When the tetragonal palladium selenide Pd4Se(001) surface [P-421c] (8.5 Å thick film) is calculated with PBEsol, the surface energy is 1.42 J/m².
We ran PET-OMat-S (machine-learned potential) on the orthorhombic SnSi2CGe2(010) surface [Imm2] (3.8 Å thick film) and found that its surface energy is 0.75 J/m².
When the orthorhombic intermetallic TaWMo(100) surface [Fmm2] (4.7 Å thick film) is calculated with LDA, the surface energy is 3.87 J/m².
When the (11-20) surface of MoP [P-6m2] (4.9 Å film) is calculated with PBEsol (remark: doubtful: it includes the strain energy of another functional's geometry), the surface energy is 2.48 J/m².
When the trigonal ordered In0.5Ga0.5AlO3(10-10) surface [P-3m1] (11.0 Å thick film) is calculated with PBEsol, the surface energy is 1.16 J/m².
When the orthorhombic titanium platinum silicide TiPtSi2(100) surface [Pmn21] (6.0 Å thick film) is calculated with r²SCAN, the surface energy is 1.18 J/m².
We ran r²SCAN on the (010) surface of ZnSnAsP [Cc] (12.2 Å film) and found that its surface energy is 0.73 J/m².
When the (110) surface of MoRu2Al [Fm-3m] (6.4 Å film) is calculated with PBEsol, the surface energy is 2.46 J/m².
When the trigonal intermetallic Co2Pd(11-20) surface [P-3m1] (5.1 Å thick film) is calculated with PBEsol (remark: doubtful: it includes the strain energy of another functional's geometry), the surface energy is 2.23 J/m².
When the cubic SrSi2(001) surface (8.1 Å thick film) is calculated with revPBE (remark: doubtful: it includes the strain energy of another functional's geometry), the surface energy is 0.79 J/m².
When the (10-10) surface of CoNi [R-3m] (5.6 Å film) is calculated with PBEsol, the surface energy is 2.80 J/m².
When the (001) surface of LaAsO3 [P21/m] (6.1 Å film) is calculated with PBE, the surface energy is 0.37 J/m².
We ran PBE on the hexagonal ordered Ta0.5Nb0.5C(11-20) surface [P-6m2] (6.2 Å thick film) and found that its surface energy is 3.28 J/m².
We ran SevenNet-l3i5 (machine-learned potential) on the α-Al2O3(0001) surface (10.8 Å thick film) and found that its surface energy is 1.54 J/m². In experiments on Al2O3 (R-3c), the mean surface energy is 1 J/m² (from equilibrium with liquid nickel, sessile drop).
When the monoclinic Al6P3As2Sb(100) surface [C2] (18.0 Å thick film) is calculated with PBE (remark: doubtful: it includes the strain energy of another functional's geometry), the surface energy is 0.76 J/m².
When the half-Heusler TiNiSi(110) surface (5.9 Å thick film) is calculated with LDA (remark: doubtful: it includes the strain energy of another functional's geometry), the surface energy is 2.75 J/m².